Relaxed structures from a DFT study of a Si vacancy near the interface of HfO2/SiO2 on Si0.75Ge0.25(001) strained to Si

They can include metastable forms and reference structures, such as a clean host or a free molecule. Learned potentials proposed many of the starting structures, and made any amorphous part.

A periodic cell (Ge22H4Hf33O130Si99, charge -1, net moment 1 μB), relaxed in r2SCAN:
288
Lattice="10.8885 0 0 0 10.8885 0 1.0626 -0.3853 38.1647" pbc="T T T"
O 2.88 2.694 0.062
O 8.337 8.106 0.122
Si 9.51 9.233 0.233
Si 4.072 3.802 0.255
Si 2.002 6.971 0.35
Si 4.066 9.331 0.305
Si 1.617 1.702 0.355
Si 7.227 6.959 0.422
Si 7.547 1.756 0.543
Si 9.183 3.528 0.539
Si 0.263 8.09 1.536
Ge 2.834 0.005 1.573
Si 5.699 2.721 1.645
Ge 5.609 8.157 1.647
Si 8.589 0.013 1.695
Si 3.072 5.399 1.699
Ge 8.321 5.358 1.746
Ge 0.112 2.707 1.82
Si 4.294 1.336 2.98
Si 9.831 6.734 2.984
Si 1.521 9.486 3.012
Ge 7.052 9.581 2.98
Ge 1.612 4.074 3.138
Si 4.353 6.756 3.102
Si 6.947 4.051 3.153
Si 9.862 1.242 3.267
Si 5.638 0.014 4.381
Si 2.922 8.148 4.362
Ge 8.41 8.117 4.35
Si 8.381 2.67 4.453
Si 5.654 5.431 4.515
Si 0.225 5.452 4.466
Ge 2.933 2.525 4.577
Si 0.371 10.803 4.622
Si 4.287 9.518 5.696
Si 6.952 1.387 5.78
Si 9.791 4.021 5.809
Si 4.283 4.066 5.806
Si 1.552 6.845 5.769
Si 7.046 6.796 5.811
Si 9.72 9.489 5.769
Si 1.807 0.985 6.293
Ge 8.346 0.008 7.128
Si 5.641 8.207 7.141
Si 0.278 2.64 7.227
Si 5.614 2.734 7.153
Si 8.426 5.442 7.177
Ge 2.899 5.464 7.15
Ge 11.052 8.158 7.183
Ge 1.555 9.86 8.204
Ge 4.068 1.348 8.301
Ge 6.941 4.138 8.507
Si 4.268 6.869 8.506
Si 6.961 9.571 8.54
Si 9.676 1.403 8.551
Si 1.513 4.138 8.569
Si 9.685 6.823 8.586
Si 5.579 0.102 9.808
Ge 2.892 8.361 9.764
Si 11.011 0.013 9.852
Si 2.942 2.826 9.861
Ge 8.294 2.752 9.942
Si 5.582 5.513 9.91
Si 11.059 5.5 9.938
Si 8.318 8.221 9.918
Si 1.517 1.433 11.072
Si 1.536 6.934 11.223
Si 4.326 9.621 11.199
Si 6.912 1.375 11.329
Si 4.264 4.162 11.325
Si 9.666 4.152 11.265
Si 6.945 6.861 11.255
Si 9.66 9.586 11.313
Ge 2.918 0.148 12.456
Ge 11.027 2.688 12.508
Si 2.936 5.626 12.628
Si 11.058 8.233 12.645
Si 8.278 0.022 12.738
Si 5.613 2.776 12.727
Ge 8.294 5.514 12.673
Ge 5.625 8.235 12.688
Ge 1.528 4.143 13.821
Si 1.609 9.648 13.843
Si 4.236 1.375 14.034
Si 9.717 1.354 14.021
Si 9.71 6.893 14.048
Si 6.944 4.133 14.136
Si 4.194 6.958 14.15
Ge 6.986 9.567 14.299
Si 2.595 2.563 15.181
Si 10.88 5.247 15.195
Si 0.504 0.232 15.262
Si 8.678 3.002 15.292
Si 3.22 8.817 15.318
Si 5.804 5.797 15.414
Si 5.01 10.467 15.361
Si 8.212 7.877 15.591
O 1.501 1.458 15.704
O 9.786 4.132 15.781
O 7.025 6.791 15.862
H 0.758 5.843 16.312
O 3.035 3.34 16.547
O 8.158 2.224 16.646
O 11.163 10.309 16.686
H 5.253 0.005 16.772
O 2.437 8.688 16.799
O 5.103 5.442 16.855
O 8.853 8.1 17.108
Si 1.242 9.407 17.644
Si 7.847 2.742 18.141
Si 2.575 3.409 18.089
O 6.457 3.571 18.05
O 1.052 4.006 18.225
O 10.014 5.945 18.164
Si 5.297 4.679 18.252
Si 9.755 7.536 18.336
O 11.179 8.301 18.356
O 9.209 3.497 18.645
O 2.66 1.933 18.727
O 3.811 4.24 18.771
Si 10.486 4.518 18.789
O 1.931 10.292 18.821
O 7.454 1.528 19.119
O 5.928 5.594 19.443
Si 2.047 0.783 19.659
O 8.988 7.769 19.787
O 11.438 1.302 20.049
O 6.655 10.096 20.141
Si 7.521 0.574 20.405
O 10.712 4.747 20.37
O 9.112 0.27 20.614
Si 6.375 5.197 20.949
O 2.913 0.592 21.014
Si 10.381 1.045 21.216
O 7.82 4.542 21.233
Si 9.184 8.001 21.38
Hf 5.993 8.808 21.456
O 5.277 4.164 21.59
O 6.373 6.666 21.667
O 7.056 1.235 21.799
O 3.244 5.764 21.823
O 10.352 8.957 21.764
Hf 9.71 4.473 21.975
O 10.024 2.426 22.068
O 4.147 8.235 22.057
O 9.31 6.587 22.233
O 7.842 8.578 22.213
O 2.845 3.148 22.322
Si 3.883 4.371 22.347
O 1.546 7.704 22.313
O 11.042 0.287 22.493
Si 3.009 7.189 22.535
O 5.391 10.277 22.732
Hf 3.138 1.036 22.922
O 11.286 4.814 23.305
Hf 0.688 9.239 23.288
O 2.583 9.964 23.443
Hf 7.572 6.632 23.488
Hf 6.573 0.851 23.686
O 4.889 1.948 23.742
O 1.591 1.813 23.89
O 3.836 4.602 24.006
O 6.465 5.003 23.982
Hf 10.433 1.541 24.116
O 8.854 4.863 24.11
O 8.405 1.976 24.168
O 3.339 7.206 24.21
O 5.875 7.607 24.213
Hf 1.843 3.826 24.331
Hf 4.437 9.193 24.285
O 11.457 7.828 24.823
Hf 10.423 6.03 24.891
O 8.722 7.444 24.949
O 10.639 10.603 24.896
O 6.225 10.141 25.045
O 3.72 0.319 25.232
Hf 7.499 3.602 25.175
Hf 5.037 5.915 25.15
O 10.999 3.065 25.421
O 1.374 5.476 25.625
O 6.575 1.665 25.7
Hf 4.536 2.181 25.881
O 2.715 3.005 26.056
O 5.583 4 26.092
Hf 2.154 7.308 26.173
O 3.716 8.76 26.192
O 6.7 6.257 26.492
O 3.754 6.01 26.671
O 8.609 9.756 26.685
O 9.787 5.985 26.769
Hf 6.822 -0.258 26.912
Hf 8.299 7.571 26.947
O 1.464 0.763 27.016
O 1.283 9.107 27.036
Hf 10.528 10.41 26.953
O 7.995 3.742 27.069
Hf 3.026 10.457 27.077
O 9.931 1.441 27.199
Hf 0.943 2.702 27.319
O 4.697 0.876 27.518
O 6.496 8.808 27.722
Hf 6.511 4.898 28.06
O 1.945 6.89 28.235
O 9.972 7.927 28.19
O 7.271 1.118 28.347
O 10.392 3.9 28.362
Hf 8.88 2.48 28.545
O 2.246 3.774 28.481
O 4.91 3.653 28.623
Hf 3.379 5.458 28.66
O 8.024 6.155 28.716
Hf 9.957 5.838 28.919
O 5.225 6.375 29.01
O 2.777 9.703 29.04
O 10.625 10.318 29.036
Hf 0.833 8.493 29.147
Hf 5.604 1.861 29.372
O 0.928 1.852 29.515
O 7.305 3.451 29.57
Hf 5.771 8.315 29.559
O 5.418 10.47 29.829
O 3.733 1.488 30.056
O 11.074 6.913 30.276
O 9.281 1.856 30.434
Hf 2.364 2.952 30.366
O 2.908 5.09 30.544
O 7.387 8.188 30.536
Hf 3.616 10.343 30.695
Hf 10.906 0.469 30.753
O 9.549 4.639 30.904
O 4.414 8.453 31.06
O 0.915 9.337 31.054
O 5.86 2.476 31.405
Hf 7.937 3.218 31.568
O 1.952 0.827 31.765
O 1.064 3.659 31.823
Si 10.584 4.475 32.127
Si 7.719 8.38 32.108
O 3.517 3.356 32.233
O 7.076 4.903 32.231
Hf 11.173 7.844 32.322
O 9.89 0.074 32.443
O 2.403 7.185 32.431
O 9.181 7.816 32.362
O 7.475 9.927 32.485
Hf 2.524 5.155 32.635
Si 4.842 2.569 32.685
O 7.814 1.678 32.794
O 11.244 5.787 32.787
O 6.509 7.564 32.92
O 3.208 9.805 32.869
O 4.265 1.079 33.028
Si 8.419 0.222 33.1
O 4.733 5.916 33.104
Hf 4.057 7.922 33.146
Si 2.749 0.446 33.159
O 9.761 3.559 33.224
Si 6.384 5.911 33.255
O 5.453 3.273 34.02
O 11.203 8.695 34.105
O 1.927 0.751 34.474
O 2.455 5.154 34.588
O 8.281 0.035 34.719
O 7.2 5.807 34.661
Si 9.99 3.402 34.895
O 3.429 7.558 34.995
O 11.521 2.856 35.212
O 8.8 2.47 35.425
O 9.649 4.883 35.426
O 9.271 7.437 35.396
O 3.501 2.497 35.479
Si 10.769 8.104 35.542
Si 1.965 1.928 35.608
Si 5.129 2.753 35.558
Si 8.499 6.03 35.631
Si 2.449 6.394 35.631
O 6.215 1.522 35.684
Si 7.828 1.199 35.751
O 11.829 6.93 35.873
O 5.46 3.748 36.803
O 10.843 9.169 36.79
O 1.862 1.239 37.063
O 2.836 5.802 37.092
O 7.88 5.955 37.123
O 8.169 0.732 37.246
H 5.742 9.509 37.235
H 10.744 3.54 37.37
O 4.043 7.804 38.022

A periodic cell (Ge22H4Hf33O130Si99, net moment 2 μB), relaxed in r2SCAN:
288
Lattice="10.8885 0 0 0 10.8885 0 1.0626 -0.3853 38.1647" pbc="T T T"
O 2.847 2.73 0.082
O 8.312 8.112 0.129
Si 4.049 3.831 0.231
Si 9.478 9.247 0.206
Si 1.593 1.722 0.332
Si 1.986 7.003 0.311
Si 4.062 9.349 0.287
Si 7.207 6.959 0.404
Si 7.511 1.775 0.503
Si 9.152 3.547 0.506
Ge 2.822 0.025 1.545
Si 0.239 8.105 1.502
Si 5.68 2.75 1.619
Ge 5.589 8.155 1.639
Si 8.527 0.025 1.656
Si 3.057 5.445 1.671
Ge 8.302 5.366 1.743
Ge 0.075 2.725 1.788
Si 4.29 1.351 2.94
Si 9.811 6.758 2.966
Si 1.507 9.491 2.966
Ge 7.022 9.582 2.974
Ge 1.559 4.143 3.062
Si 6.916 4.07 3.144
Si 4.333 6.774 3.106
Si 9.783 1.272 3.206
Si 5.599 0.018 4.379
Si 8.345 2.69 4.448
Ge 8.4 8.133 4.356
Si 2.902 8.178 4.361
Ge 2.924 2.62 4.453
Si 5.635 5.445 4.522
Si 0.202 5.482 4.46
Si 0.28 10.802 4.506
Si 4.221 9.57 5.724
Si 6.955 1.352 5.763
Si 4.244 4.079 5.798
Si 9.752 4.059 5.792
Si 7.018 6.826 5.815
Si 1.553 6.858 5.765
Si 9.729 9.494 5.779
Si 1.673 1.151 5.951
Ge 8.354 0.002 7.135
Si 0.26 2.665 7.187
Ge 5.577 2.687 7.161
Ge 2.897 5.48 7.157
Si 8.415 5.476 7.188
Ge 0.233 8.215 7.194
Si 5.606 8.243 7.159
Ge 1.694 9.838 8.317
Si 9.715 1.383 8.537
Ge 6.972 4.13 8.536
Si 4.291 6.85 8.528
Si 4.239 1.373 8.608
Si 1.538 4.112 8.553
Si 9.737 6.84 8.584
Si 6.987 9.555 8.555
Si 11.058 0.013 9.867
Si 5.669 0.052 9.925
Si 2.939 2.817 9.916
Si 5.611 5.499 9.935
Si 11.089 5.478 9.937
Si 8.353 8.206 9.93
Ge 2.939 8.295 9.855
Ge 8.339 2.729 9.951
Si 1.532 1.417 11.124
Si 9.694 4.143 11.276
Si 1.556 6.885 11.267
Si 6.976 6.852 11.276
Si 4.359 9.583 11.272
Si 9.697 9.573 11.324
Si 6.983 1.371 11.39
Si 4.297 4.151 11.358
Ge 2.946 0.132 12.498
Ge 11.045 2.686 12.543
Ge 8.321 5.498 12.69
Si 2.963 5.597 12.671
Ge 5.669 8.21 12.739
Si 11.083 8.21 12.664
Si 8.331 0.001 12.778
Si 5.646 2.761 12.758
Ge 1.553 4.123 13.859
Si 1.633 9.622 13.867
Si 9.752 1.343 14.056
Si 4.27 1.359 14.067
Si 9.733 6.877 14.067
Si 6.973 4.125 14.159
Si 4.222 6.938 14.181
Ge 7.022 9.551 14.334
Si 2.625 2.542 15.214
Si 10.905 5.238 15.225
Si 0.533 0.206 15.289
Si 8.7 2.989 15.32
Si 3.245 8.797 15.347
Si 5.826 5.78 15.444
Si 5.042 10.447 15.393
Si 8.24 7.858 15.618
O 1.544 1.42 15.72
O 9.808 4.123 15.793
O 7.049 6.775 15.878
H 0.781 5.846 16.334
O 3.049 3.332 16.569
O 8.168 2.211 16.659
O 11.182 10.278 16.7
H 5.287 -0.01 16.8
O 2.458 8.669 16.817
O 5.11 5.429 16.869
O 8.884 8.091 17.119
Si 1.262 9.386 17.672
O 6.458 3.556 18.043
Si 2.581 3.398 18.115
Si 7.848 2.729 18.159
O 1.056 3.99 18.23
O 10.025 5.927 18.162
Si 5.305 4.665 18.271
Si 9.774 7.516 18.358
O 11.202 8.276 18.373
O 2.673 1.919 18.738
O 9.212 3.486 18.651
O 3.815 4.236 18.787
Si 10.491 4.504 18.806
O 1.953 10.282 18.83
O 7.447 1.513 19.122
O 5.943 5.582 19.447
Si 2.058 0.772 19.678
O 8.994 7.752 19.791
O 11.445 1.288 20.048
O 6.658 10.08 20.139
Si 7.524 0.556 20.409
O 10.718 4.741 20.38
O 9.119 0.261 20.599
O 2.922 0.58 21.026
Si 6.38 5.19 20.96
Si 10.383 1.036 21.214
O 7.823 4.532 21.234
Si 9.186 7.994 21.387
Hf 5.992 8.803 21.465
O 5.276 4.157 21.589
O 6.376 6.661 21.668
O 7.065 1.218 21.803
O 3.244 5.756 21.82
O 10.357 8.954 21.752
Hf 9.709 4.465 21.987
O 4.143 8.228 22.046
O 10.023 2.418 22.061
O 9.311 6.581 22.236
O 7.846 8.574 22.215
O 2.845 3.14 22.322
Si 3.881 4.363 22.347
O 1.543 7.696 22.308
O 11.04 0.281 22.492
Si 3.006 7.182 22.529
O 5.385 10.275 22.733
Hf 3.141 1.03 22.939
O 11.285 4.811 23.304
Hf 0.687 9.232 23.284
O 2.579 9.954 23.445
Hf 7.572 6.632 23.491
Hf 6.572 0.846 23.691
O 4.893 1.951 23.742
O 1.586 1.809 23.891
O 3.833 4.597 24.006
O 6.463 5.002 23.977
Hf 10.429 1.535 24.115
O 8.852 4.859 24.107
O 8.402 1.975 24.165
O 3.337 7.202 24.205
O 5.872 7.608 24.205
Hf 1.84 3.823 24.33
Hf 4.432 9.189 24.284
O 11.455 7.822 24.819
Hf 10.422 6.026 24.891
O 8.722 7.444 24.948
O 10.631 10.596 24.891
O 6.217 10.139 25.046
Hf 5.032 5.915 25.144
O 3.712 0.325 25.221
Hf 7.496 3.599 25.171
O 10.993 3.065 25.416
O 1.372 5.472 25.626
O 6.573 1.663 25.703
Hf 4.534 2.186 25.88
O 2.71 3.003 26.056
O 5.58 4.001 26.088
Hf 2.149 7.307 26.168
O 3.71 8.762 26.188
O 6.694 6.258 26.484
O 3.751 6.012 26.667
O 8.599 9.756 26.681
O 9.782 5.982 26.767
Hf 6.815 -0.259 26.912
Hf 8.292 7.572 26.943
Hf 10.518 10.409 26.946
O 1.452 0.763 27.008
O 1.274 9.107 27.029
O 7.989 3.742 27.065
Hf 3.016 10.46 27.066
O 9.92 1.44 27.191
Hf 0.932 2.703 27.312
O 4.686 0.876 27.513
O 6.489 8.803 27.716
Hf 6.502 4.899 28.05
O 1.937 6.889 28.229
O 9.965 7.927 28.183
O 7.261 1.116 28.347
O 10.383 3.898 28.36
Hf 8.87 2.48 28.536
O 2.234 3.774 28.477
O 4.898 3.65 28.612
Hf 3.37 5.457 28.651
O 8.015 6.155 28.709
Hf 9.947 5.838 28.91
O 5.216 6.372 29.006
O 2.765 9.703 29.028
O 10.614 10.318 29.031
Hf 0.825 8.495 29.137
Hf 5.592 1.862 29.361
O 0.917 1.85 29.508
Hf 5.759 8.311 29.548
O 7.291 3.45 29.562
O 5.404 10.465 29.819
O 3.722 1.488 30.055
O 11.062 6.917 30.274
O 9.269 1.86 30.431
Hf 2.351 2.95 30.356
O 2.898 5.094 30.538
O 7.375 8.185 30.528
Hf 10.892 0.471 30.743
Hf 3.602 10.342 30.681
O 9.53 4.644 30.896
O 0.909 9.341 31.046
O 4.398 8.45 31.051
O 5.845 2.48 31.398
Hf 7.922 3.22 31.553
O 1.94 0.832 31.76
O 1.049 3.666 31.811
Si 10.569 4.48 32.114
Si 7.702 8.383 32.097
O 3.497 3.358 32.228
O 7.065 4.905 32.228
Hf 11.155 7.846 32.299
O 9.874 0.072 32.435
O 2.385 7.19 32.421
O 9.163 7.821 32.363
O 7.454 9.931 32.471
Hf 2.506 5.161 32.616
Si 4.825 2.576 32.672
O 7.8 1.684 32.79
O 11.226 5.79 32.78
O 6.492 7.568 32.913
O 3.202 9.812 32.863
O 4.253 1.092 33.04
Si 8.402 0.224 33.081
Si 2.739 0.451 33.149
O 4.716 5.919 33.096
Hf 4.044 7.927 33.123
O 9.748 3.561 33.213
Si 6.366 5.914 33.243
O 5.433 3.291 34.008
O 11.191 8.694 34.094
O 1.915 0.755 34.467
O 2.43 5.159 34.578
O 8.258 0.037 34.705
O 7.177 5.812 34.656
Si 9.97 3.407 34.875
O 3.411 7.568 34.983
O 11.498 2.86 35.212
O 8.781 2.478 35.419
O 9.631 4.886 35.419
O 9.252 7.44 35.398
O 3.48 2.512 35.486
Si 5.107 2.767 35.535
Si 10.752 8.107 35.523
Si 1.946 1.937 35.588
Si 8.481 6.031 35.613
Si 2.432 6.405 35.605
Si 7.801 1.209 35.719
O 6.188 1.536 35.672
O 11.815 6.943 35.886
O 5.439 3.76 36.79
O 10.81 9.18 36.774
O 1.843 1.249 37.052
O 2.833 5.816 37.073
O 7.866 5.951 37.115
O 8.128 0.742 37.223
H 5.763 9.525 37.232
H 10.72 3.589 37.352
O 4.024 7.843 38.002

A periodic cell (Ge22H4Hf33O130Si99, charge -1, net moment 1 μB), relaxed in r2SCAN:
288
Lattice="10.8885 0 0 0 10.8885 0 1.0626 -0.3853 38.1647" pbc="T T T"
O 2.896 2.7 0.056
O 8.334 8.134 0.117
Si 4.083 3.815 0.25
Si 9.518 9.25 0.234
Si 4.068 9.338 0.302
Si 1.633 1.71 0.361
Si 2.008 6.969 0.353
Si 7.239 6.972 0.415
Si 7.587 1.767 0.557
Si 9.221 3.535 0.554
Si 0.266 8.099 1.522
Ge 2.845 0.014 1.577
Si 5.72 2.738 1.623
Ge 5.622 8.169 1.636
Si 8.639 0.034 1.734
Si 3.07 5.394 1.706
Ge 8.338 5.371 1.737
Ge 0.14 2.709 1.845
Si 4.305 1.377 2.962
Si 9.838 6.752 2.977
Si 1.519 9.485 3.001
Ge 7.066 9.596 2.97
Si 6.965 4.058 3.139
Si 4.37 6.754 3.08
Ge 1.639 4.055 3.179
Si 9.951 1.237 3.339
Si 5.637 0.03 4.338
Si 2.932 8.139 4.317
Ge 8.416 8.135 4.348
Si 8.398 2.676 4.442
Si 5.669 5.444 4.499
Si 0.226 5.467 4.453
Ge 2.927 2.469 4.638
Si 0.5 10.791 4.721
Si 1.557 6.86 5.749
Si 4.154 9.643 5.658
Si 6.947 1.393 5.752
Si 4.276 4.083 5.765
Si 9.719 4.109 5.792
Si 6.98 6.876 5.799
Si 9.738 9.51 5.754
Si 2.463 0.336 6.46
Ge 8.336 0.014 7.105
Si 5.606 2.752 7.109
Ge 2.902 5.479 7.129
Si 5.547 8.294 7.114
Si 11.051 2.783 7.22
Si 8.346 5.505 7.164
Ge 11.03 8.142 7.167
Ge 4.072 1.385 8.306
Ge 1.53 9.751 8.308
Si 9.675 1.411 8.51
Ge 6.925 4.133 8.5
Si 1.495 4.172 8.543
Si 4.256 6.88 8.496
Si 6.938 9.585 8.516
Si 9.658 6.827 8.584
Si 10.997 0.031 9.842
Si 5.555 0.091 9.803
Si 2.896 2.836 9.842
Ge 2.88 8.307 9.818
Ge 8.285 2.745 9.928
Si 5.57 5.517 9.896
Si 11.035 5.507 9.939
Si 8.291 8.232 9.904
Si 1.498 1.437 11.072
Si 6.93 6.863 11.246
Si 4.309 9.614 11.209
Si 6.885 1.381 11.319
Si 9.65 4.147 11.257
Si 4.242 4.164 11.304
Si 1.505 6.916 11.253
Si 9.637 9.597 11.298
Ge 2.9 0.15 12.453
Ge 11.009 2.689 12.509
Si 2.914 5.609 12.633
Si 11.03 8.244 12.644
Si 8.253 0.027 12.727
Si 5.588 2.782 12.717
Ge 8.278 5.514 12.663
Ge 5.615 8.232 12.69
Ge 1.511 4.132 13.831
Si 1.589 9.651 13.839
Si 4.218 1.375 14.03
Si 9.696 1.355 14.016
Si 9.69 6.894 14.043
Si 6.925 4.136 14.126
Si 4.178 6.951 14.147
Ge 6.976 9.565 14.296
Si 2.579 2.555 15.187
Si 10.86 5.25 15.191
Si 0.484 0.23 15.262
Si 8.656 3.004 15.286
Si 3.202 8.813 15.308
Si 5.788 5.795 15.414
Si 4.996 10.462 15.351
Si 8.198 7.874 15.593
O 1.481 1.453 15.71
O 9.761 4.138 15.773
O 7.005 6.794 15.861
H 0.732 5.85 16.309
O 8.136 2.229 16.64
O 3.027 3.331 16.551
O 11.144 10.302 16.684
H 5.234 0 16.763
O 2.422 8.689 16.79
O 5.097 5.43 16.856
O 8.842 8.093 17.108
Si 1.228 9.405 17.641
Si 7.835 2.735 18.141
Si 2.564 3.405 18.093
O 6.441 3.558 18.065
O 1.04 4.001 18.219
O 10.004 5.94 18.167
Si 5.287 4.674 18.258
Si 9.745 7.531 18.337
O 11.17 8.296 18.352
O 9.199 3.492 18.639
O 2.653 1.931 18.733
O 3.797 4.242 18.773
Si 10.476 4.512 18.79
O 1.922 10.291 18.813
O 7.456 1.512 19.112
O 5.921 5.592 19.444
Si 2.039 0.777 19.661
O 8.981 7.768 19.788
O 11.43 1.294 20.05
O 6.651 10.088 20.142
Si 7.517 0.566 20.405
O 10.706 4.737 20.37
O 9.108 0.261 20.619
Si 6.375 5.194 20.949
O 2.905 0.583 21.013
Si 10.376 1.038 21.22
O 7.82 4.536 21.228
Si 9.182 7.997 21.382
Hf 5.992 8.802 21.461
O 5.277 4.16 21.589
O 6.375 6.661 21.668
O 7.051 1.232 21.797
O 3.244 5.759 21.825
O 10.355 8.951 21.762
Hf 9.707 4.467 21.979
O 10.021 2.42 22.07
O 4.146 8.23 22.055
O 9.307 6.582 22.231
O 7.843 8.576 22.216
O 2.847 3.142 22.322
Si 3.884 4.366 22.348
O 1.546 7.697 22.316
O 11.037 0.281 22.496
Si 3.009 7.184 22.537
O 5.389 10.274 22.733
Hf 3.139 1.03 22.922
O 11.286 4.808 23.305
Hf 0.688 9.233 23.29
O 2.582 9.958 23.445
Hf 7.573 6.63 23.491
Hf 6.573 0.847 23.687
O 4.889 1.944 23.742
O 1.591 1.807 23.889
O 3.836 4.597 24.007
O 6.466 4.999 23.981
Hf 10.434 1.535 24.121
O 8.855 4.859 24.11
O 8.406 1.971 24.169
O 3.34 7.202 24.211
O 5.875 7.604 24.213
Hf 1.843 3.821 24.331
Hf 4.436 9.19 24.289
O 11.459 7.823 24.825
Hf 10.426 6.025 24.893
O 8.725 7.44 24.95
O 10.641 10.597 24.899
O 6.228 10.138 25.046
O 3.721 0.313 25.232
Hf 7.5 3.598 25.177
Hf 5.038 5.91 25.151
O 11.002 3.06 25.423
O 1.377 5.471 25.625
O 6.576 1.662 25.7
Hf 4.538 2.177 25.882
O 2.717 3 26.057
O 5.584 3.995 26.092
Hf 2.156 7.303 26.175
O 3.719 8.755 26.195
O 6.703 6.252 26.491
O 3.757 6.006 26.672
O 8.611 9.753 26.686
O 9.791 5.981 26.771
Hf 6.825 -0.262 26.914
Hf 8.303 7.567 26.949
O 1.468 0.759 27.019
O 1.286 9.103 27.038
Hf 10.53 10.406 26.957
O 7.998 3.738 27.069
Hf 3.029 10.452 27.081
O 9.935 1.437 27.2
Hf 0.947 2.699 27.323
O 4.7 0.872 27.518
O 6.5 8.804 27.722
Hf 6.516 4.896 28.062
O 1.95 6.886 28.236
O 9.976 7.924 28.19
O 7.275 1.116 28.346
O 10.396 3.897 28.363
Hf 8.884 2.477 28.546
O 2.251 3.771 28.483
O 4.915 3.65 28.625
Hf 3.385 5.455 28.664
O 8.028 6.154 28.718
Hf 9.961 5.836 28.922
O 5.231 6.373 29.012
O 2.781 9.7 29.043
O 10.629 10.315 29.04
Hf 0.838 8.49 29.15
Hf 5.61 1.859 29.374
O 0.934 1.85 29.518
O 7.311 3.449 29.571
Hf 5.78 8.312 29.563
O 5.424 10.467 29.829
O 3.739 1.485 30.058
O 11.079 6.91 30.277
O 9.286 1.853 30.435
Hf 2.371 2.949 30.369
O 2.915 5.087 30.547
O 7.397 8.195 30.54
Hf 3.622 10.34 30.699
Hf 10.912 0.466 30.757
O 9.557 4.636 30.906
O 4.422 8.451 31.06
O 0.921 9.334 31.056
O 5.868 2.47 31.405
Hf 7.945 3.214 31.571
O 1.958 0.824 31.769
O 1.073 3.657 31.826
Si 10.593 4.473 32.13
Si 7.729 8.382 32.112
O 3.527 3.353 32.237
O 7.083 4.901 32.228
Hf 11.183 7.842 32.326
O 9.898 0.075 32.447
O 2.413 7.181 32.433
O 9.19 7.816 32.365
O 7.485 9.927 32.497
Hf 2.534 5.152 32.64
Si 4.851 2.563 32.688
O 7.824 1.678 32.799
O 11.253 5.786 32.788
O 6.517 7.563 32.92
O 3.214 9.801 32.87
O 4.273 1.073 33.026
Si 8.429 0.223 33.11
O 4.744 5.913 33.109
Hf 4.068 7.919 33.149
Si 2.756 0.441 33.163
O 9.77 3.56 33.228
Si 6.396 5.909 33.256
O 5.47 3.261 34.022
O 11.217 8.698 34.105
O 1.939 0.747 34.481
O 2.46 5.158 34.591
O 8.296 0.04 34.73
O 7.221 5.805 34.655
Si 10.007 3.405 34.899
O 3.441 7.558 34.996
O 11.538 2.858 35.211
O 8.818 2.474 35.434
O 9.669 4.887 35.43
O 9.287 7.441 35.392
O 3.517 2.492 35.478
Si 10.782 8.114 35.546
Si 1.98 1.928 35.612
Si 5.146 2.753 35.564
Si 8.518 6.033 35.629
Si 2.459 6.397 35.636
O 6.239 1.529 35.709
Si 7.853 1.201 35.77
O 11.843 6.942 35.881
O 5.465 3.764 36.797
O 10.851 9.184 36.789
O 1.872 1.249 37.071
O 2.848 5.8 37.093
O 7.896 5.962 37.119
H 5.735 9.514 37.226
O 8.215 0.73 37.259
H 10.799 3.537 37.388
O 4.053 7.8 38.027
